Within TM, rhombohedral AsSb₂Te₄ (No. 166) is found to have a theoretical bandgap energy of 0.00 eV.

Fe7Mn3PdNi3 (P4mm) was studied in PET-OMat-S (machine-learned potential), where its bulk modulus K equals 152 GPa.

tetragonal Ge₄IrRh (No. 123) was studied in LDA, where its DOS within ~0.2 eV of E_F equals 0.407 states/eV per atom.

Within TPSS, WC-type BRu is found to have a DOS within ~0.2 eV of E_F of 0.277 states/eV per atom and an average band velocity magnitude at E_F of 6.598 10⁵ m/s.